Simulation summary

When Ta2Nb7 (C2/m) (at 6 GPa) is calculated with PBEsol, the density of states within about 0.2 eV of the Fermi level is 1.360 states/eV per atom.